Calculated properties

crystal, symmetry, method, result
CoRhPt6, P4/mmm, r²SCAN, "sizes of spin moments (with spin-orbit coupling, Co) 2.27 μB; sizes of spin moments (with spin-orbit coupling, Rh) 0.63 μB; sizes of spin moments (with spin-orbit coupling, Pt) 0.32 μB; net spin moment (with spin-orbit coupling) 4.63 μB per formula unit"
Zr5SnSb2, I4/mcm, r²SCAN, resistivity times mean free path along worst axis 33.4 ×10⁻¹⁶ Ω m²
Pr5B2C5, P4/ncc, r²SCAN, plasma frequency 2.03 eV; rms Fermi velocity 2.90 ×10⁵ m/s; resistivity times mean free path 36.6 ×10⁻¹⁶ Ω m²; lowest plasma frequency 1.66 eV; highest plasma frequency 2.19 eV; resistivity times mean free path along best axis 31.6 ×10⁻¹⁶ Ω m²
PdCu2Ga3, Pmc21, r²SCAN, states at the Fermi level 0.23 per eV per atom
YFe2Si2, I4/mmm, r²SCAN, volume 15.6 Å³/atom
Y4CoIr, C2/c, r²SCAN, calculated band gap with spin-orbit coupling 0.00 eV
Mg6Ir11B6, Pmmm, r²SCAN, colour CIELAB (L*) 74; colour CIELAB (a*) -1; colour CIELAB (b*) 6; colour CIELAB (C*) 6
Ni2Rh4Pt3, C2/m, r²SCAN, net magnetic moment 0.62 μB/atom
In2S3, Cmc21, r2SCAN+rVV10, elastic constant (C11) 97.5 GPa; elastic constant (C12) 24.9 GPa; elastic constant (C13) 39.3 GPa; elastic constant (C22) 41.6 GPa; elastic constant (C23) 12.5 GPa; elastic constant (C33) 123 GPa
Nb3V2Rh, Cmmm, r²SCAN, absorption of a small sphere in water (400 to 700 nm) 11 μm²/μm³; absorption of a small sphere in water (700 to 1350 nm) 3.2 μm²/μm³
ScInCrF6, C2, HSE, sizes of the largest moments within atomic spheres (Cr) 3.14 μB
Sc4RhPd5, C2/m, r²SCAN, volume 16.7 Å³/atom
C8H10ClNO3, P-1, r2SCAN + SOC, valence spin splitting 0.00 meV; valence spin splitting coefficient α 0.00 eV Å; conduction spin splitting 0.00 meV; conduction spin splitting coefficient α 0.00 eV Å
Ce3TaO6Br3, P63/m, r2SCAN+U, net magnetic moment 0.15 μB/atom
AgP3Se6, C2, r2SCAN+rVV10, mean electron effective mass 0.68 m_e
LaP2, P21/c, r2SCAN shifted to the HSE06 gap, calculated onset above band gap 1.16 eV; onset of direct absorption at 10 per μm 1.64 eV; direct absorption at 589 nm 26 per μm; efficiency of an ideal solar cell 0.5 μm thick by direct absorption 1.2 %